Calculated properties

With HSE06 ΔSCF on r2SCAN+rVV10 geometries, we obtain for a Cl atom (in Cl3HOTa; bonded to Ta; Cl-Ta 2.38 Å; one of 2 alike) of the adsorbed product of the step O-TaCl4* + H2O → O-TaCl3(OH)* + HCl (earlier: TaCl5 binds at O-H and loses Cl as HCl) on hydroxylated α-cristobalite SiO2(101) (single silanols, 4.9 OH/nm²) (at a coverage of 0.61/nm²) (remark: not checked against measurements; the product may have lower forms) a core-level Cl 2p3/2 binding-energy shift (relative to Cl bonded to Ta in gaseous TaCl5, the mean over its unlike such atoms) of -1.19 eV. With r2SCAN + Landauer transport, we obtain for the (103) twin boundary in MnP-type NiSi (remark: this method missed its lab check on pure metals' clean boundaries; a lower structure may exist) a specific resistance of 2.22 fΩ m², a mean electron reflection probability of 55.4 % and a Landauer conductance per area of 0.2500 ×10¹⁵ S/m². With rev-vdW-DF2, we obtain for Ru(CH2C(CH)CH2)(cymene) adsorbed on Ru(0001) (cymene: p-cymene) a net Bader charge on the adsorbate of -0.30 e, a work function change on adsorption (one adsorbate per 1.59 nm²) of -1.24 eV and a highest harmonic wavenumber of the adsorbate of 3101 cm-1. Calculations on an In atom (neighbours O at 2.04, 2.09, 2.13, 2.19 and 2.37 Å; nearest metal In at 3.24 Å; 2.88 Å from the defect) at interstitial H (charge +1; as a hydroxyl; nearest metals In at 2.5 Å, In at 2.7 Å, In at 2.7 Å, In at 2.9 Å and In at 3.2 Å) in non-crystalline In-Ga oxide of metal composition In:Ga = 3:1 with HSE06 on r2SCAN geometries (remark: such values missed their lab check, which had only other elements; a learned potential made the glass) yield a quadrupole coupling C_Q of ¹¹⁵In of -109 MHz and a field-gradient asymmetry η of 0.66. Calculations on an O atom (bonded to 2 Ga and 1 Zn; 2.99 Å from the defect) at an O vacancy holding one H (charge +1; as H on metal; the missing O was bonded to 1 Ga and 3 Zn; nearest metals Ga at 1.7 Å, Zn at 2.0 Å, Zn at 2.3 Å, Zn at 2.6 Å and Ga at 3.8 Å) in InGaZnO4 in a low-density amorphous state at 4.75 g/cm³ with HSE06 on r2SCAN geometries (remark: such values missed their lab check; a learned potential made the glass) yield a quadrupole coupling C_Q of ¹⁷O of 3.92 MHz. With transition-state theory on ωB97M-V//r2SCAN+rVV10, we obtain for the reaction MeSO3H → O3SMe* + H* (by O-H scission; MeSO3H = methanesulfonic acid) on a-HfO2 (6.7 OH/nm²) (in-plane cell area 1.19 nm², pressure of the gas 10 Pa) (remark: r2SCAN+rVV10 missed its lab check on sticking probabilities; no saddle was found; one patch of a glass that a learned potential made; the product can fall back, so it assumes a further step that takes 1 s) a log10 of the net rate per site in s⁻¹, ignoring competing reactions (150 °C) of 4.4, a log10 of the net rate per site in s⁻¹, ignoring competing reactions (250 °C) of 4.4, a log10 of the net rate per site in s⁻¹, ignoring competing reactions (350 °C) of 2.8 and a log10 of the net rate per site in s⁻¹, ignoring competing reactions (450 °C) of 0.5. With DD-PBE0 on HSE06 geometries, we obtain for a complex of a substitutional In dopant and interstitial C in diamond cubic Si (charge state 0, total spin 1/2, point group approx. Cs) (remark: sensitive to the k-mesh) a net spin on all the C atoms of 0.47 electrons, a net spin on all the In atoms of 0.00 electrons and a net spin on all the Si atoms of 0.53 electrons. Calculations on Ti(CH3)Cl3* + SiI3* → Ti(CH3)Cl2* + SiClI3* on C54-TiSi2(111) (Si termination) with RPBE//rev-vdW-DF2 (remark: close to its periodic image, so may depend on the cell's size; further bonds break past the saddle) yield an activation barrier from the separately adsorbed reactants of 1.40 eV. With PBEsol on rescaled r2SCAN geometries, we obtain for a free-standing 1.12 nm thick (110) film of Mo [Im-3m] (5 atomic layers, with 7.1 F atoms/nm² adsorbed in an ordered layer on the top face, 300 K, current along [001]) (remark: not checked against measurements) a ballistic conductance per width (Fermi level shifted by -0.2 eV) of 15.8 G₀/nm, a ballistic conductance per width (Fermi level shifted by -0.1 eV) of 16.0 G₀/nm, a ballistic conductance per width (Fermi level shifted by +0.1 eV) of 15.7 G₀/nm and a ballistic conductance per width (Fermi level shifted by +0.2 eV) of 16.3 G₀/nm. Calculations on N(CH3)3 adsorbed on Ni-terminated δ-Ni2Si(100) (axes b < a < c) with RPBE//rev-vdW-DF2 (remark: the same calculation in rev-vdW-DF2 missed its lab check on binding energies) yield a harmonic free energy of adsorption at 10 Pa (200 °C) of 0.71 eV, a harmonic free energy of adsorption at 10 Pa (300 °C) of 0.96 eV and a harmonic free energy of adsorption at 10 Pa (400 °C) of 1.21 eV. With r2SCAN ΔSCF, we obtain for a complex of an O vacancy and interstitial H in α-Al2O3 [R-3c, no. 167] (charge -1, atom: O with 3 Al at 1.79 to 1.89 Å, 3.9 Å from the defect) (remark: such values missed their lab check) a core-level O 1s binding-energy shift (relative to the perfect crystal) of -1.10 eV, an initial-state part of the O 1s shift (relative to the perfect crystal) of -1.11 eV and a final-state (screening) part of the O 1s shift (relative to the perfect crystal) of 0.01 eV. Calculations on a Pt atom (in C7H10Pt; bonded to 3 C, and to 3 Co of the surface) of reacted Pt(MeCp)Me3 (split into C7H10Pt (on Co) and 2 × CH3 (on Co)) on clean Co(0001) (at a coverage of 1.19/nm²) with r2SCAN ΔSCF on r2SCAN+rVV10 geometries (remark: its lab check passed, but had no case like this; its calibration, in a metal, may not carry over; other products may be lower; less sure for a transition metal in a compound) yield a core-level Pt 4f7/2 binding energy (from the Fermi level, calibrated to one measured line) of 71.41 eV. Calculations on the aqueous cleavage of the Si-H bond of Si(SiH3)(CH3)(OH)-H (a cluster model of silicon with carbon) by F⁻ (3 further explicit waters, etchant at 1 mol/L, associative path) with ωB97M-V/C-PCM//B3LYP-D4 (remark: this method missed its lab check) yield a Gibbs energy of the reactant complex relative to the separated reactants (25 °C) of 20.4 kJ/mol, a Gibbs energy of the first intermediate relative to the separated reactants (adduct, 25 °C) of 38.0 kJ/mol, a Gibbs energy of the second transition state relative to the separated reactants (Si-H breaks, 25 °C) of 74.1 kJ/mol, a Gibbs energy of the second intermediate relative to the separated reactants (with the bond broken and a new group on the center, 25 °C) of 61.6 kJ/mol and a Gibbs energy of the product complex relative to the separated reactants (25 °C) of -59.0 kJ/mol. With B3LYP-D4/C-PCM with no outer waters, we obtain for aqueous [VO2(H2PO4)(OH)]⁻ (tetrahedral, singlet, ligand bound by 1 phosphoryl O, protonated at phosphoryl O ×2; ligand, in any protonation state: phosphate) a highest harmonic wavenumber of 3761 cm-1. Calculations on an O atom (bonded to H and C) of intact adsorbed EtCOOH on clean Rh(111) (at a coverage of 1.01/nm²) with RPBE ΔSCF on r2SCAN+rVV10 geometries (remark: its lab check passed, but had no case like this) yield a core-level O 1s binding energy (from the Fermi level, calibrated to one measured line) of 533.06 eV. Calculations on perovskite CdSnO3 (stress-free, space group Pnma) with r2SCAN+rVV10 (remark: not checked against measurements) yield a mean bond length of Cd of 2.343 Å, a shortest bond of Cd of 2.245 Å, an effective coordination number of Cd of 5.7, a largest displacement of Cd from its ideal site of 0.27 Å, a mean bond length of Sn of 2.065 Å and a shortest bond of Sn of 2.052 Å.